Calculated properties

We ran r2SCAN+rVV10 on a random substitutional alloy of Mn0.367Al0.633Sb (F-43m, No. 216) and found that its mean sizes of spin moments in atomic spheres (Mn) is 4.09 μB and its mean sizes of spin moments in atomic spheres (Sb) is 0.10 μB.

We ran r2SCAN+U on a random alloy of La0.75Y0.25VO3 (P21/c) and found that its mean sizes of spin moments in atomic spheres (V) is 1.49 μB.